Computed values

MgAu2RhO4 (P2/m); PBEsol; magnetization M: 0.00 μB/atom
La3Fe2Mo2O12 (P1); r²SCAN (remark: the magnetic order is undecided); magnetization M: 0.37 μB/atom
Ba2CeMoO6 (Fm-3m); r²SCAN; magnetization M: 0.20 μB/atom
Zr5MnGe3 (P-62m); r²SCAN; magnetization M: 0.00 μB/atom